Relaxed structures from a DFT study of these cases, among others:
- the reaction N(surface) + H2O(g) + 1/2 H2(g) → O(surface) + NH3(g) on initially bare NbN(100), after replacing 1.3 N per nm² by O
- the reaction N(surface) + 1/2 O2(g) → O(surface) + 1/2 N2(g) on initially bare NbN(100), after replacing 1.3 N per nm² by O
- the removal of one surface atom as NbO(g) on initially bare NbN(100), after replacing 1.3 N per nm² by O
- the removal of one surface atom as NO(g) on initially bare NbN(100), after replacing 1.3 N per nm² by O
- the removal of one surface atom as Nb(g) on bare NbN(100)
- the reaction N(surface) + H2O(g) + 1/2 H2(g) → O(surface) + NH3(g) on initially bare NbN(100), after replacing 2.6 N per nm² by O
- the reaction N(surface) + 1/2 O2(g) → O(surface) + 1/2 N2(g) on initially bare NbN(100), after replacing 2.6 N per nm² by O
- the removal of one surface atom as NbO(g) on initially bare NbN(100), after replacing 2.6 N per nm² by O

They can include metastable forms and reference structures, such as a clean host or a free molecule. Learned potentials proposed many of the starting structures, and made any amorphous part.

The surface at one coverage (N31Nb32O), relaxed in r2SCAN+rVV10 with the first 32 atoms held:
64
Lattice="8.8053 0 0 0 8.8053 0 0 0 26" pbc="T T F"
N 0 0 2
Nb 2.201 0 2
N 4.403 0 2
Nb 6.604 0 2
Nb 0 2.201 2
N 2.201 2.201 2
Nb 4.403 2.201 2
N 6.604 2.201 2
N 0 4.403 2
Nb 2.201 4.403 2
N 4.403 4.403 2
Nb 6.604 4.403 2
Nb 0 6.604 2
N 2.201 6.604 2
Nb 4.403 6.604 2
N 6.604 6.604 2
Nb 0 0 4.201
N 2.201 0 4.201
Nb 4.403 0 4.201
N 6.604 0 4.201
N 0 2.201 4.201
Nb 2.201 2.201 4.201
N 4.403 2.201 4.201
Nb 6.604 2.201 4.201
Nb 0 4.403 4.201
N 2.201 4.403 4.201
Nb 4.403 4.403 4.201
N 6.604 4.403 4.201
N 0 6.604 4.201
Nb 2.201 6.604 4.201
N 4.403 6.604 4.201
Nb 6.604 6.604 4.201
N 8.711 0.004 6.428
N 2.28 2.231 6.388
N 6.682 2.273 6.39
Nb 0.05 2.356 6.429
N 4.409 4.307 6.429
Nb 2.076 4.438 6.422
Nb 6.764 4.447 6.435
Nb 0.038 6.478 6.422
N 2.217 6.616 6.441
N 6.639 6.676 6.386
N 4.264 8.666 6.399
Nb 6.462 0.088 6.468
Nb 4.495 2.057 6.471
Nb 2.108 0.026 6.568
Nb 4.433 6.51 6.564
Nb 0.064 0.015 8.463
Nb 2.162 2.045 8.458
Nb 6.532 2.14 8.455
Nb 8.792 4.39 8.466
Nb 4.421 4.462 8.462
Nb 6.451 6.557 8.457
Nb 4.365 8.773 8.475
N 2.192 4.402 8.574
N 0.002 6.594 8.575
N 4.366 2.189 8.732
N 8.766 2.195 8.687
N 6.6 4.361 8.698
N 6.591 8.772 8.722
N 4.3 6.607 8.807
N 2.205 8.702 8.814
Nb 2.174 6.575 9.163
O 2.058 6.456 10.864

A gas (NbO, net moment 3 μB), relaxed in r2SCAN+rVV10:
2
NbO
Nb 0.044 0.027 -0.838
O -0.044 -0.027 0.838

The surface at one coverage (N30Nb32O2), relaxed in r2SCAN+rVV10 with the first 32 atoms held:
64
Lattice="8.8053 0 0 0 8.8053 0 0 0 26" pbc="T T F"
N 0 0 2
Nb 2.201 0 2
N 4.403 0 2
Nb 6.604 0 2
Nb 0 2.201 2
N 2.201 2.201 2
Nb 4.403 2.201 2
N 6.604 2.201 2
N 0 4.403 2
Nb 2.201 4.403 2
N 4.403 4.403 2
Nb 6.604 4.403 2
Nb 0 6.604 2
N 2.201 6.604 2
Nb 4.403 6.604 2
N 6.604 6.604 2
Nb 0 0 4.201
N 2.201 0 4.201
Nb 4.403 0 4.201
N 6.604 0 4.201
N 0 2.201 4.201
Nb 2.201 2.201 4.201
N 4.403 2.201 4.201
Nb 6.604 2.201 4.201
Nb 0 4.403 4.201
N 2.201 4.403 4.201
Nb 4.403 4.403 4.201
N 6.604 4.403 4.201
N 0 6.604 4.201
Nb 2.201 6.604 4.201
N 4.403 6.604 4.201
Nb 6.604 6.604 4.201
N 4.325 0.011 6.429
N 6.683 2.242 6.379
N 2.278 2.278 6.391
Nb 4.45 2.357 6.426
N 0.007 4.305 6.426
Nb 6.486 4.448 6.401
Nb 2.355 4.463 6.426
Nb 4.453 6.461 6.364
N 2.246 6.682 6.412
N 8.684 8.665 6.396
Nb 2.074 0.083 6.479
Nb 0.09 2.062 6.463
N 6.618 6.627 6.474
Nb 6.531 0.035 6.556
Nb 0.018 6.507 6.57
Nb 6.574 2.068 8.45
Nb 4.407 4.304 8.45
Nb 8.77 0.013 8.475
Nb 4.448 0.151 8.461
Nb 2.137 2.128 8.454
Nb 0.01 4.458 8.458
Nb 1.972 6.579 8.475
O 4.416 6.595 8.525
N 6.596 4.405 8.566
N 4.366 2.228 8.729
N 8.777 2.202 8.735
N 2.222 4.395 8.675
N 6.581 8.687 8.78
N 2.219 8.754 8.752
N 8.735 6.625 8.861
Nb 6.696 6.546 9.117
O 6.441 6.439 10.808

The surface at one coverage (N28Nb32O4), relaxed in r2SCAN+rVV10 with the first 32 atoms held:
64
Lattice="8.8053 0 0 0 8.8053 0 0 0 26" pbc="T T F"
N 0 0 2
Nb 2.201 0 2
N 4.403 0 2
Nb 6.604 0 2
Nb 0 2.201 2
N 2.201 2.201 2
Nb 4.403 2.201 2
N 6.604 2.201 2
N 0 4.403 2
Nb 2.201 4.403 2
N 4.403 4.403 2
Nb 6.604 4.403 2
Nb 0 6.604 2
N 2.201 6.604 2
Nb 4.403 6.604 2
N 6.604 6.604 2
Nb 0 0 4.201
N 2.201 0 4.201
Nb 4.403 0 4.201
N 6.604 0 4.201
N 0 2.201 4.201
Nb 2.201 2.201 4.201
N 4.403 2.201 4.201
Nb 6.604 2.201 4.201
Nb 0 4.403 4.201
N 2.201 4.403 4.201
Nb 4.403 4.403 4.201
N 6.604 4.403 4.201
N 0 6.604 4.201
Nb 2.201 6.604 4.201
N 4.403 6.604 4.201
Nb 6.604 6.604 4.201
N -0.001 0.002 6.377
N 4.402 0.002 6.377
Nb 6.603 0.193 6.439
O 2.201 2.203 6.38
Nb 4.594 2.203 6.439
Nb 8.613 2.203 6.439
Nb 6.603 4.212 6.439
N -0.001 4.404 6.377
N 4.402 4.404 6.377
Nb 2.201 4.596 6.439
Nb 0.191 6.606 6.439
Nb 4.21 6.606 6.439
O 6.603 6.605 6.38
Nb 2.201 8.614 6.439
Nb 4.403 0.003 8.429
Nb 8.804 0 8.429
Nb 6.603 2.202 8.449
Nb 0 4.405 8.429
Nb 4.401 4.402 8.429
Nb 2.201 6.605 8.449
N 2.2 0.038 8.623
N 0.036 2.202 8.623
N 4.365 2.202 8.624
N 2.2 4.367 8.624
N 6.603 4.441 8.623
N 4.439 6.605 8.623
N 8.768 6.605 8.624
N 6.603 8.77 8.624
Nb 2.2 2.203 9.139
Nb 6.603 6.605 9.139
O 2.197 2.202 10.837
O 6.6 6.605 10.837

The surface at one coverage (N26Nb32O6), relaxed in r2SCAN+rVV10 with the first 32 atoms held:
64
Lattice="8.8053 0 0 0 8.8053 0 0 0 26" pbc="T T F"
N 0 0 2
Nb 2.201 0 2
N 4.403 0 2
Nb 6.604 0 2
Nb 0 2.201 2
N 2.201 2.201 2
Nb 4.403 2.201 2
N 6.604 2.201 2
N 0 4.403 2
Nb 2.201 4.403 2
N 4.403 4.403 2
Nb 6.604 4.403 2
Nb 0 6.604 2
N 2.201 6.604 2
Nb 4.403 6.604 2
N 6.604 6.604 2
Nb 0 0 4.201
N 2.201 0 4.201
Nb 4.403 0 4.201
N 6.604 0 4.201
N 0 2.201 4.201
Nb 2.201 2.201 4.201
N 4.403 2.201 4.201
Nb 6.604 2.201 4.201
Nb 0 4.403 4.201
N 2.201 4.403 4.201
Nb 4.403 4.403 4.201
N 6.604 4.403 4.201
N 0 6.604 4.201
Nb 2.201 6.604 4.201
N 4.403 6.604 4.201
Nb 6.604 6.604 4.201
N 8.794 0.057 6.429
N 2.205 2.155 6.442
N 6.605 2.184 6.446
Nb 8.796 2.376 6.353
N 4.441 4.409 6.384
Nb 6.773 4.403 6.402
Nb 2.131 4.452 6.38
Nb 0.052 6.579 6.382
N 6.555 6.591 6.449
Nb 4.244 6.668 6.383
Nb 2.25 8.649 6.378
N 4.421 8.802 6.413
Nb 4.409 2.182 6.577
Nb 6.589 8.764 6.587
Nb 4.395 4.25 8.414
Nb 0.011 4.453 8.407
Nb 2.204 6.583 8.38
O 0.101 2.223 8.518
Nb 2.451 2.268 8.477
O 4.354 6.433 8.467
O 2.094 8.772 8.474
N 6.62 4.388 8.598
N 0.051 6.564 8.639
Nb 6.717 6.653 8.642
Nb 8.713 8.716 8.599
Nb 6.371 2.243 8.665
N 2.209 4.4 8.66
N 4.407 2.076 8.793
O 6.225 7.187 10.457
O 6.52 1.78 10.604
O 0.188 0.014 10.662
Nb 7.16 0.029 10.743

The surface at one coverage (N24Nb32O8), relaxed in r2SCAN+rVV10 with the first 32 atoms held:
64
Lattice="8.8053 0 0 0 8.8053 0 0 0 26" pbc="T T F"
N 0 0 2
Nb 2.201 0 2
N 4.403 0 2
Nb 6.604 0 2
Nb 0 2.201 2
N 2.201 2.201 2
Nb 4.403 2.201 2
N 6.604 2.201 2
N 0 4.403 2
Nb 2.201 4.403 2
N 4.403 4.403 2
Nb 6.604 4.403 2
Nb 0 6.604 2
N 2.201 6.604 2
Nb 4.403 6.604 2
N 6.604 6.604 2
Nb 0 0 4.201
N 2.201 0 4.201
Nb 4.403 0 4.201
N 6.604 0 4.201
N 0 2.201 4.201
Nb 2.201 2.201 4.201
N 4.403 2.201 4.201
Nb 6.604 2.201 4.201
Nb 0 4.403 4.201
N 2.201 4.403 4.201
Nb 4.403 4.403 4.201
N 6.604 4.403 4.201
N 0 6.604 4.201
Nb 2.201 6.604 4.201
N 4.403 6.604 4.201
Nb 6.604 6.604 4.201
Nb 0 6.625 6.331
N 0 0.107 6.385
Nb 0 2.39 6.368
N 4.403 4.334 6.402
Nb 2.109 4.4 6.382
Nb 6.697 4.4 6.382
Nb 4.403 6.614 6.387
Nb 2.28 8.624 6.382
Nb 6.526 8.624 6.383
N 4.403 8.792 6.372
N 2.209 2.135 6.456
N 6.597 2.135 6.456
Nb 4.403 2.168 6.716
Nb 0 4.482 8.407
Nb 2.151 6.545 8.372
Nb 6.655 6.545 8.372
Nb 0 8.548 8.359
O 0 2.228 8.515
O 4.403 6.488 8.485
O 2.039 8.797 8.504
O 6.767 8.797 8.504
Nb 4.402 4.33 8.642
N 2.193 4.367 8.588
N 6.612 4.367 8.588
Nb 2.425 2.244 8.694
Nb 6.38 2.244 8.694
N 0 6.521 8.735
O 4.402 1.382 8.779
O 2.521 1.978 10.617
O 6.284 1.978 10.617
Nb 4.403 2.522 10.592
O 4.403 4.383 10.668
